In2PI (space group P-6m2), at 2 GPa | rev-vdW-DF2 | V/N: 33.9 Å³ per atom
intermetallic Mg2Au3Zn (space group R-3m) | DFT-LDA (remark: doubtful: it includes the strain energy of another functional's geometry) | E_f: -0.39 eV/atom